DFT results

Ruddlesden–Popper Sn2Ba3O7; TASK; calculated smallest vertical gap minus fundamental gap at the TASK level 0.32 eV